Computed values

crystal  system  method  remark  result
clean W(110)  ordered monolayer of the carboxylic acid C7H6O2 (R-COOH → RCOO* + ½ H2, R = phenyl), 4.72 × 10¹⁴ molecules/cm², 2 per cell  rev-vdW-DF2  not checked against measurements  per-molecule reaction energy ΔE_r (from the uncoated surface and gaseous reactant, ΔE_r < 0 favorable) -2.53 eV; reaction energy per unit area relative to the uncoated surface and gas-phase molecules (negative = favorable) -11.9 eV/nm²; substrate work function before coating 5.07 eV
bare (101) surface of anatase TiO2  ordered monolayer of the sulfonic acid C4H10O3S (R-SO3H → RSO3* + H*, R = butyl, H* on a surface anion), 3.45 × 10¹⁴ molecules/cm², 2 per cell  r²SCAN+rVV10 on rev-vdW-DF2 geometries  not checked against measurements  per-molecule reaction energy ΔE_r (from the uncoated surface and gaseous reactant, ΔE_r < 0 favorable) -2.24 eV